Computed values

At the r2SCAN+rVV10 level, the reaction Si-CH3 + HBr → Si-Br + CH4 of one molecule with one Si-CH3 bond in hydrogenated amorphous silicon carbonitride (a-SiCN:H, 39 at.% H, Si36N22C28H54 cell) (reactant complex at a single typical site: bond length 1.86 Å, Si under attack with 2 N and 2 C neighbors, departing C with 3 H and 1 Si neighbors at 110°, 110° and 113° to the bond) (remark: the glass is a bond-switching model) shows a Si–C distance for the scissile bond (attacked to departing atom) of 1.86 angstrom, a Si···Br separation of the attacked centre and the guest molecule's Br of 4.57 angstrom, a distance between the Br of the molecule and the transferred H of 1.46 angstrom and a distance between the leaving C and the transferred H of 3.03 angstrom.